Calculated properties

| Crystal | Case | Method | Remark | Initial-state O 1s core-level shift (CLS) from the mean O binding energy in the defect-free film [eV] | Initial-state ΔBE(O 1s) vs. the same atom without the defect [eV] |
|---|---|---|---|---|---|
| amorphous-phase InGaZnO₄ | O atom (bonded to 3 In and 1 Zn; 2.75 Å from the defect) at interstitial H (charge -1; as H on metal; nearest metals Zn at 1.8 Å, Ga at 1.8 Å, In at 2.1 Å, In at 2.7 Å and Zn at 3.1 Å) | r²SCAN | not checked against measurements; a learned potential made the glass; usually not the lowest form at this charge; without the cell's charged background, about 0.2 eV higher per unit of positive charge; with the core hole its sign may differ | 0.13 | -0.13 |